According to finite-field PBEsol, those unreacted O-H bonds that were held in place (2 per cell) around the step O-H* + HfCl4 → O-HfCl3* + HCl on hydroxylated monoclinic ZrO2(001), with 7.5 bridging OH per nm² (1.1 nm² cell) (remark: not checked against measurements; each bond is taken as a local mode) has a summed IR stretch intensity (before the step, E ⊥ surface) of 4 km/mol.